Simulation summary

PET-MAD-S 1.6 (machine-learned potential) predicts that In4NPAs2 in P3m1, no. 156 (at 1 GPa) has a mean atomic volume of 23.9 Å^3/atom.
LDA gives In2Ga2PSb3 in P3m1, no. 156 a mean atomic volume of 28.9 Å^3/atom.